Calculated properties

We ran transition-state theory on r2SCAN+rVV10 with PBEsol's prefactor on a lone Cu adatom on stepped Rh(111) at the B step (triangular microfacet) (remark: this method missed its lab check on barriers; the slab's magnetism may be an artefact) and found that its hop-over (roll-over) step-descent rate per path at 25 °C is 690 s⁻¹, its hop-over (roll-over) step-descent rate per path at 100 °C is 55000 s⁻¹, its hop-over (roll-over) step-descent rate per path at 250 °C is 8.1e+06 s⁻¹ and its hop-over (roll-over) step-descent rate per path at 400 °C is 1.3e+08 s⁻¹.
When a lone Ru adatom on stepped Ir(111) at the B step (triangular microfacet) is calculated with transition-state theory on RPBE with r2SCAN+rVV10's prefactor (remark: the same calculation in r2SCAN+rVV10 missed its lab check on barriers; functionals disagree on its spin), the hop-over (roll-over) step-descent rate per path at 25 °C is 4.3e+07 s⁻¹, the hop-over (roll-over) step-descent rate per path at 100 °C is 3.6e+08 s⁻¹, the hop-over (roll-over) step-descent rate per path at 250 °C is 4.1e+09 s⁻¹ and the hop-over (roll-over) step-descent rate per path at 400 °C is 1.6e+10 s⁻¹.
When a single Cu adatom at an A step (with a square microfacet) of Al(111) is calculated with transition-state theory on PBEsol with r2SCAN+rVV10's prefactor (remark: the same calculation in r2SCAN+rVV10 missed its lab check on barriers), the hop-over (roll-over) step-descent rate per path at 25 °C is 1e+06 s⁻¹, the hop-over (roll-over) step-descent rate per path at 100 °C is 2e+07 s⁻¹, the hop-over (roll-over) step-descent rate per path at 250 °C is 6.2e+08 s⁻¹ and the hop-over (roll-over) step-descent rate per path at 400 °C is 4.1e+09 s⁻¹.
We ran transition-state theory on r2SCAN+rVV10 with PBEsol's prefactor on a lone Ir adatom on stepped Ru(0001) at the B step (triangular microfacet) (remark: this method missed its lab check on barriers; the program warned about an electronic state; the slab's magnetism may be an artefact) and found that its hop-over (roll-over) step-descent rate per path at 25 °C is 20000 s⁻¹, its hop-over (roll-over) step-descent rate per path at 100 °C is 800000 s⁻¹, its hop-over (roll-over) step-descent rate per path at 250 °C is 5.3e+07 s⁻¹ and its hop-over (roll-over) step-descent rate per path at 400 °C is 5.5e+08 s⁻¹.
When Cu/Cu(111), single adatom at an A-type step with alternating Cu and Sb edge atoms is calculated with transition-state theory on RPBE with r2SCAN+rVV10's prefactor (remark: the same calculation in r2SCAN+rVV10 missed its lab check on barriers; the adatom is metastable, as it's lower once it enters or rearranges the surface; the added element's arrangement is assumed), the hop-over (roll-over) step-descent rate per path at 25 °C is 2.4 s⁻¹, the hop-over (roll-over) step-descent rate per path at 100 °C is 640 s⁻¹, the hop-over (roll-over) step-descent rate per path at 250 °C is 370000 s⁻¹ and the hop-over (roll-over) step-descent rate per path at 400 °C is 1.2e+07 s⁻¹.
We ran transition-state theory on PBEsol with r2SCAN+rVV10's prefactor on Au/Au(111), single adatom at a B-type step (remark: the same calculation in r2SCAN+rVV10 missed its lab check on barriers) and found that its hop-over (roll-over) step-descent rate per path at 25 °C is 7.8e+06 s⁻¹, its hop-over (roll-over) step-descent rate per path at 100 °C is 9e+07 s⁻¹, its hop-over (roll-over) step-descent rate per path at 250 °C is 1.4e+09 s⁻¹ and its hop-over (roll-over) step-descent rate per path at 400 °C is 6.8e+09 s⁻¹.
We ran transition-state theory on PBEsol with r2SCAN+rVV10's prefactor on a single Rh adatom at a close-packed step on vicinal Mo(110) (remark: the same calculation in r2SCAN+rVV10 missed its lab check on barriers) and found that its hop-over (roll-over) step-descent rate per path at 25 °C is 2.5e-08 s⁻¹, its hop-over (roll-over) step-descent rate per path at 100 °C is 0.00024 s⁻¹, its hop-over (roll-over) step-descent rate per path at 250 °C is 8.7 s⁻¹ and its hop-over (roll-over) step-descent rate per path at 400 °C is 2900 s⁻¹.
When a single Mo adatom at a close-packed step on vicinal Ta(110) is calculated with transition-state theory on r2SCAN+rVV10 with PBEsol's prefactor (remark: this method missed its lab check on barriers; the program warned about an electronic state; the slab's magnetism may be an artefact), the hop-over (roll-over) step-descent rate per path at 25 °C is 8.4e-25 s⁻¹, the hop-over (roll-over) step-descent rate per path at 100 °C is 1.8e-17 s⁻¹, the hop-over (roll-over) step-descent rate per path at 250 °C is 4.3e-09 s⁻¹ and the hop-over (roll-over) step-descent rate per path at 400 °C is 0.00019 s⁻¹.
We ran transition-state theory on r2SCAN+rVV10 with RPBE's prefactor on a lone Ru adatom on stepped Co(0001) at the B step (triangular microfacet) (remark: this method missed its lab check on barriers) and found that its hop-over (roll-over) step-descent rate per path at 25 °C is 2.7e-10 s⁻¹, its hop-over (roll-over) step-descent rate per path at 100 °C is 7.2e-06 s⁻¹, its hop-over (roll-over) step-descent rate per path at 250 °C is 0.80 s⁻¹ and its hop-over (roll-over) step-descent rate per path at 400 °C is 500 s⁻¹.
When a lone W adatom at a square-microfaceted A step on Pt(111) is calculated with transition-state theory on PBEsol (remark: the same calculation in r2SCAN+rVV10 missed its lab check on barriers; the adatom is metastable, as it's lower once it enters or rearranges the surface), the hop-over (roll-over) step-descent rate per path at 25 °C is 9.2e-13 s⁻¹, the hop-over (roll-over) step-descent rate per path at 100 °C is 8.2e-08 s⁻¹, the hop-over (roll-over) step-descent rate per path at 250 °C is 0.036 s⁻¹ and the hop-over (roll-over) step-descent rate per path at 400 °C is 49 s⁻¹.
We ran transition-state theory on RPBE on a lone Co adatom at a square-microfaceted A step on Ni(111) (remark: the same calculation in r2SCAN+rVV10 missed its lab check on barriers) and found that its hop-over (roll-over) step-descent rate per path at 25 °C is 1100 s⁻¹, its hop-over (roll-over) step-descent rate per path at 100 °C is 85000 s⁻¹, its hop-over (roll-over) step-descent rate per path at 250 °C is 1.2e+07 s⁻¹ and its hop-over (roll-over) step-descent rate per path at 400 °C is 1.8e+08 s⁻¹.